Computed values

- anhydrous guanine (C5H5N5O): HSE06 hybrid DFT calculated band-gap energy 3.9 eV
- Na2PtTe2 (space group Cmc21): r2SCAN+rVV10 effective hole mass along the crystallographic c axis 0.56 m₀, hole effective mass along [010] 1.3 m₀, hole effective mass along the a axis 1.5 m₀
- InGa3Sn2 (space group Cmcm): r2SCAN meta-GGA V/N 24 Å³/atom
- Ca2 O8 Ru3 (space group C2/m): r2SCAN shifted to the HSE06 gap static index of refraction (electronic only) 2.54, electronic dielectric constant 6.46, refractive index at a wavelength of 589 nm 4.18, long-wavelength Δn 0.607, birefringence (λ = 589 nm) 3.697, E_onset (direct absorption, α = 1/μm) 1.86 eV
- Rb2NdTbS4 (space group P2/m): r2SCAN+rVV10 minimum Tb–S interatomic distance 2.78 Å, minimum Nd–S interatomic distance 2.84 Å, minimum Rb–S interatomic distance 3.29 Å
- Ni2 Zn3 Zr3 (space group P-62m): r2SCAN meta-GGA enthalpy of formation -0.4 eV atom⁻¹
- In3 Ni2 Sr3 (space group Cmcm): r2SCAN meta-GGA minimum Ni–In interatomic distance 2.62 Å, minimum Sr–In interatomic distance 3.25 Å, minimum Sr–Ni interatomic distance 3.30 Å
- Nb5Ir4Zn (space group P4/mmm): r2SCAN meta-GGA compression modulus 235 GPa